adlayer of Cp on Al/Cu-terminated η2-CuAl(001) (axes b < c < a), 1.23 nm² cell / optB88-vdW//rev-vdW-DF2 (remark: not checked against measurements) / mean formation energy per adsorbate (5.7 per nm², against CH4(g) and H2(g)): 5.80 eV